DFT results

compound, system, functional, remark, result
WF₆ + AlI₃ → WF₅I + AlFI₂ (gas-phase ligand exchange), -, PBE0-D3(BJ)//ωB97X-D3(BJ), not checked against measurements, enthalpy change of the reaction at 298 K 27.7 kJ/mol
β-ZrF₄(100) surface, "reaction Zr(OCH3)3* + F* → Zr vacancy + ZrF(OCH3)3(g) at a top Zr atom (originally bonded to 6 F), 1.54 nm^2 surface supercell", HSE06-D3(BJ)//r2SCAN+rVV10, not checked against measurements; a state may be metastable, E_des(etch product) 3.66 eV
fluorine–sulfur neutral-atom pair in isolation, "lowest-energy state found, classical scattering from the repulsive branch, S incident on F at rest, as a function of laboratory energy", scalar-relativistic r2SCAN, not checked against measurements, stopping cross section due to elastic nuclear collisions at 269 eV 257 eV Å²; stopping cross section due to elastic nuclear collisions at 806 eV 464 eV Å²; stopping cross section due to elastic nuclear collisions at 2688 eV 660 eV Å²; stopping cross section due to elastic nuclear collisions at 8063 eV 789 eV Å²
dissociation of adsorbed CH₂NH₂ into adsorbed CH₂NH and H on the Hf/N-terminated HfN(100) surface, -, harmonic transition-state theory on optB88-vdW//rev-vdW-DF2, "the same calculation in rev-vdW-DF2 missed its lab check on barriers; the program warned about an electronic state; the barrier may be too low, as DFT didn't follow the whole path", "decadic logarithm of the forward rate coefficient in s⁻¹ at 200 °C 1.1; decadic logarithm of the forward rate coefficient in s⁻¹ at 300 °C 3.1; decadic logarithm of the forward rate coefficient in s⁻¹ at 400 °C 4.5; log10 of the reverse rate constant in s⁻¹ at 300 °C, per site at unit coverages -1.0"
fifth intermediate in the aqueous cleavage of the Si-O bond of Si(NH2)3-OSiH3 (a cluster model of silicon oxynitride) by water (helped by H3PO4), "3 further explicit waters, etchant at 1 mol/L, associative path; at this point: adduct", ωB97M-V/SMD//B3LYP-D4, -, Wiberg bond order between the central Si and the leaving O 0.59; net atomic charge of the silicon centre from intrinsic atomic orbitals 1.77 e; intrinsic atomic orbital (IAO) charge of the departing oxygen -1.04 e
"dimer-reconstructed Si₀.₅Ge₀.₅(100) bearing OH on Si and H on Ge in all dimers, in an alternating left-right pattern along the row", "C atom (in C2H4O2; bonded to 2 O and C, and to Ge of the surface) of reacted acetic acid (inserted into a surface Ge-Si bond), at a coverage of 0.82/nm²", PBEsol ΔSCF on r2SCAN+rVV10 geometries, one random arrangement of the alloy; other products may be lower, C 1s XPS peak position on a binding-energy scale zeroed at the adsorbate-free surface's vacuum level and calibrated with one measured line 291.80 eV
gas-phase abstraction Cu(iPr-amd) + Cl → Cu(CH3CH(CH3)NC(CH3)NC(CH3)CH3) + HCl, "iPr-amd: N,N'-diisopropylacetamidinate", PW6B95-D3(BJ)//ωB97X-D3(BJ), the same calculation in ωB97M-V missed its lab check on transition metals' reaction enthalpies, enthalpy change of the reaction at 298 K -103.0 kJ/mol
helium–aluminum neutral-atom pair in isolation, "lowest potential curve found, separated-atom asymptote set to zero", scalar-relativistic PBE0, not checked against measurements, potential energy of interaction with the atoms 0.05 Å apart 5441.0 eV; potential energy of interaction with the atoms 0.07 Å apart 3502.5 eV; potential energy of interaction with the atoms 0.1 Å apart 2114.1 eV; potential energy of interaction with the atoms 0.125 Å apart 1497.0 eV; potential energy of interaction with the atoms 0.15 Å apart 1105.5 eV; potential energy of interaction with the atoms 0.2 Å apart 658.6 eV